DFT results

Within revPBE, Li2Cl3 in R-3c is found to have a D(E) averaged from about 0.2 eV below to about 0.2 eV above E_F of 1.018 states/eV per atom.
CuGaS2 in P3m1 (+1% biaxial strain in the (10-10) plane) was studied in GGA-PBE (remark: doubtful: the average over energy may be far from the value at the Fermi level itself, and can even change the other way), where its D(E) averaged from about 0.2 eV below to about 0.2 eV above E_F equals 0.139 states/eV per atom.
Within GGA-PBEsol, ZrNbCN in P4/mmm (-1% uniaxial strain along [001]) is found to have a D(E) averaged from about 0.2 eV below to about 0.2 eV above E_F of 0.355 states/eV per atom, an average Fermi velocity of 7.919 10⁵ m/s, a strain energy of 2.626 meV atom⁻¹ and a tension-positive uniaxial stress of -7.061 GPa.
Within MS2, NbCrN2 in P-6m2 is found to have a D(E) averaged from about 0.2 eV below to about 0.2 eV above E_F of 0.480 states/eV per atom, an average Fermi velocity of 1.862 10⁵ m/s, a spin polarisation near the Fermi level of 80.02 % and a highest spin moment of any atom of 0.950 Bohr magnetons.